Computed values

one-shot HSE06 on r²SCAN+rVV10 orbitals and geometries run on free-standing (111) slab of monoclinic (P21/c) Hf₀.₅Zr₀.₅O₂ with 6 cation layers, Hf and Zr in alternate planes, bare, doped with 1 Ti for Hf per 49 Å² cell, dopants in the second cation layer (remark: not checked against measurements; the k-mesh can miss a band edge) finished: ionisation energy (face near the dopants) = 7.86 eV, ionisation energy (far face) = 7.74 eV, electron affinity (face near the dopants) = 2.86 eV, electron affinity (far face) = 2.75 eV, theoretical band gap (counting any surface states) = 5.00 eV
BEEF-vdW on rev-vdW-DF2 geometries run on bare tetragonal SrTiO3(001), SrO-ended, ordered monolayer of the carboxylic acid C19H38O2 (R-COOH → RCOO* + H*, R = octadecyl, H* on a surface anion), molecular coverage 3.3 nm⁻², 1 per periodic cell (remark: this kind of calculation missed its lab check; such changes were mostly too negative) finished: change in work function on coating (the step in the vacuum level, with no band bending) = 1.60 eV
optB88-vdW//rev-vdW-DF2 run on reaction W((CH3)3CN)2(N(CH3)2)2(g) + 3 SiH2I2(g) → WSi2(s) + 2 CH3C(CH2)CH3(g) + 2 CH3NCH2(g) + SiI2(g) + 2 NH3(g) + 4 HI(g) (remark: this method missed its lab check, putting depositions too far uphill) finished: electronic reaction energy = 5.99 eV, reaction free energy with each gas at 1 bar (200 °C) = 0.75 eV, reaction free energy with each gas at 1 bar (300 °C) = -0.26 eV, reaction free energy with each gas at 1 bar (400 °C) = -1.27 eV
rev-vdW-DF2 run on adlayer of dmbd on Al/Ru-terminated RuAl(110), 1.77 nm² cell, dmbd: 2,3-dimethylbutadiene finished: work function (2.3 per nm²) = 3.78 eV, mean Bader charge per adsorbate (2.3 per nm²) = -0.57 e, work function (3.9 per nm²) = 3.38 eV, mean Bader charge per adsorbate (3.9 per nm²) = -0.51 e
r2SCAN run on AlAs, Si_Al–C_As, charge state 0 (remark: such values missed their lab check, which had only other elements; one k-point can split like atoms by about 0.3 eV) finished: initial-state Al 2p binding-energy shift from the perfect crystal (mean over 3 atoms 2.6 Å from the defect's centre) = 0.12 eV, initial-state Al 2p binding-energy shift from the perfect crystal (mean over 3 atoms 5.1 Å from the defect's centre) = 0.17 eV, initial-state Al 2p binding-energy shift from the perfect crystal (mean over 2 atoms 5.6 Å from the defect's centre) = -0.12 eV
r²SCAN on r²SCAN+rVV10 geometries run on bare MgO(100), surface O atom (bonded to 5 Mg, and to B of the adsorbate; 0.2 Å above the adsorbate-free surface's top heavy atom) beside intact adsorbed BF3, coverage 0.71 per nm² finished: Bader charge of O (ground state) = -1.67 e, Bader charge of O (with the core hole, counting its charge) = -0.95 e
LAK on r²SCAN geometries run on non-crystalline In-Ga oxide of metal composition In:Ga = 3:1, In atom (bonded to 5 O; to 6 O without the defect; 3.80 Å from the defect) at interstitial H (charge -1; as a hydroxyl; nearest metals Ga at 2.3 Å, Ga at 2.4 Å, In at 2.8 Å, In at 3.0 Å and In at 3.1 Å) (remark: such values missed their lab check, which had only other elements; a learned potential made the glass; it may ionize in a larger cell; metals trap two of the electrons, and in HSE06 such forms are almost never as stable as charge +1) finished: quadrupole coupling C_Q of ¹¹⁵In = 272 MHz
r²SCAN+rVV10 run on a regular Hf-O bond near the interface of orthorhombic HfO2(100) on amorphous SiO2, 0.6 Å into the orthorhombic HfO2 from interface 1, total charge 0, reaction: Hf-O + H2 → Hf-H + H-O (remark: one path at one site in one model; not checked against measurements) finished: forward barrier = 1.70 eV, reverse barrier = 0.80 eV, reaction energy (final less initial state) = 0.89 eV
HSE06 on r²SCAN geometries run on amorphous Ga2O3, O atom (bonded to 3 Ga; 3.00 Å from the defect) at an O vacancy (charge 0; the missing O was bonded to 3 Ga; nearest metals Ga at 1.6 Å, Ga at 1.8 Å, Ga at 2.1 Å, Ga at 3.1 Å and Ga at 3.3 Å) (remark: such values missed their lab check; a learned potential made the glass) finished: quadrupole coupling C_Q of ¹⁷O = 5.70 MHz
HSE06 run on β-Si₃N₄ (P6₃/m), Pd_Si center, charge -2, spin 1, about Cs symmetry, nucleus: N with 3 Si at 1.74 to 1.76 Å, 3.0 Å from the atom with the most spin finished: isotropic ¹⁴N hyperfine coupling a = 2.46 MHz, axial ¹⁴N hyperfine coupling b (A∥ = a + 2b) = 0.87 MHz, quadrupole coupling eQVzz/h of ¹⁴N = -2.31 MHz, field-gradient asymmetry η = 0.09, net spin on the atom (in its Voronoi cell) = 0.033 electrons, net s spin on the atom (in its PAW sphere) = 0.002 electrons
r²SCAN+rVV10//rev-vdW-DF2 run on the reaction Ni(CH2CHCH2)(Cp)* → Ni(CH2CCH2)(Cp)* + H* on Si-terminated NiSi2(111) precovered with 5.2 CH3 per nm², 1.15 nm² cell (remark: the same calculation in rev-vdW-DF2 missed its lab check on clean surfaces' barriers; DFT didn't follow the whole path; the clean surface's value is doubtful) finished: energy of the transition state less that on the clean surface, both relative to the gas = 1.84 eV
r²SCAN-D4//ωB97X-D3(BJ) run on gas-phase dissociative ionization e⁻ + NbCl4(OtBu) → NbCl4⁺ + OtBu + 2 e⁻ (remark: not checked against measurements) finished: thermochemical threshold energy at 0 K = 11.05 eV
BEEF-vdW on rescaled rev-vdW-DF2 geometries run on one Nb atom filling a monovacancy 4.4 Å beneath the Ru(10-11) surface (remark: the same calculation in rev-vdW-DF2 missed its lab check on pure metals) finished: substitution energy (Nb taken from solid Nb, Ru returned to solid Ru) = -0.63 eV
r²SCAN+rVV10 run on individual Sb adatom at the Au(111) B-step with triangular microfacets finished: energy at the step's foot relative to the terrace = -0.498 eV
r²SCAN+rVV10 run on Si/Ce co-substituted Pca2₁ HfO₂ (Si on 3.12% of cation sites, Ce on 3.12% of cation sites), fully relaxed, one Hf₃₀SiCeO₆₄ SQS, uniform switching through the tetragonal P4_2/nmc structure (remark: the tetragonal structure is distorted) finished: mean travel of the anions relative to the cations = 0.523 Å, effective charge of an anion over its travel = -1.93 e
rev-vdW-DF2 run on CH₃CH(CH₃)OH* → CH₃CH(CH₃)O* + H* on Rh(111) precovered with 9.9 F/nm², 1.01 nm² surface supercell (remark: this method missed its lab check on clean surfaces' barriers) finished: activation barrier from the adsorbed reactant = 1.75 eV, energy of the transition state less that on the clean surface, both relative to the gas = 0.19 eV